Calculated properties

compound & case & functional & remark & result \\
\hline
SiH$_3$N(CH$_3$)$_2$* on TaSi$_2$(10$\bar{1}$2) (Si-terminated) with 7.9 Cl per nm² pre-adsorbed & 1.53 nm² cell & rev-vdW-DF2 & the surface itself rearranges; the layer rearranges into a higher form than its reference, and a lower one may exist; an adsorbed state may be short-lived; it may split as it lands; the layer has a lower arrangement that the search missed; may include a further rebuilding of the surface & d$_{min}$(N–Si), adsorbate N to surface Si 1.97 Å; shortest Si_ads–Si_surf distance 2.49 Å; d$_{min}$(Si–Ta), adsorbate Si to surface Ta 2.53 Å; d$_{min}$(H–Ta), adsorbate H to surface Ta 1.82 Å; d(C–N) in the adsorbate 1.49 Å; d(N–Si) in the adsorbate 1.89 Å \\
Ni(iPr-dad)2 adsorbed on Ni/Si-terminated NiSi(010) (axes b < a < c) & iPr-dad: 1,4-diisopropyl-1,4-diazabutadiene & rev-vdW-DF2 & - & d$_{min}$(N–Si), adsorbate N to surface Si 1.88 Å; d$_{min}$(C–Si), adsorbate C to surface Si 2.00 Å; longest C-C bond length in the adsorbate 1.53 Å; longest carbon-nitrogen bond length in the adsorbate 1.53 Å; d(Ni–C) in the adsorbate 1.92 Å; longest nickel-nitrogen bond length in the adsorbate 2.07 Å \\